First-principles data

C4H4Br2 (space group P-1), on the lattice of C4H4I2 by r²SCAN+D3(BJ) → mean electron effective mass 1.69 m_e
orthorhombic Ga3 N8 Y5 (space group C222, #21) by r²SCAN (remark: doubtful) → mean electron effective mass 0.39 m_e
C6H16O14 (space group P-1), -1.5% biaxial strain in the (001) plane, other dimensions held by HSE06+D3(BJ) → mean electron effective mass 0.66 m_e
monoclinic Ge1 Li2 O4 Sn1 (space group Cm, #8) by HSE (remark: doubtful) → mean electron effective mass 0.62 m_e
tetragonal Br1 O1 Y1 (space group P4/nmm, #129) by vdW-DF-cx (remark: doubtful: it relaxed to a cell whose proportions differ from the given one's by over 8%) → mean electron effective mass 0.71 m_e
monoclinic C4 Cl6 Ge2 O4 Ru1 (space group P2_1/c, #14), at 1 gigapascals by optPBE-vdW (remark: doubtful) → mean electron effective mass 4.64 m_e
monoclinic C6H10F6N2Si (space group P2/c, #13), at 2 gigapascals by HSE06+D3 → mean electron effective mass 1.93 m_e
monoclinic C3H3BrN2O3 (space group P2_1/m, #11), +1% biaxial (100) strain at constant perpendicular cell length by r²SCAN+D3(BJ) → mean electron effective mass 4.66 m_e
tetragonal Al1 Cu1 In4 Te8 (space group P-42m, #111) by SCAN+rVV10 → mean electron effective mass 0.28 m_e
rhombohedral K1 Sb1 Te2 (space group R3m, #160) by GGA-PBEsol → mean electron effective mass 0.14 m_e
tetragonal Mg1 Pb4 S1 Se4 (space group I4/m, #87) by LDA (VWN) → mean electron effective mass 0.20 m_e
CSe2 (space group Pnma) by mTASK (remark: doubtful) → mean electron effective mass 1.50 m_e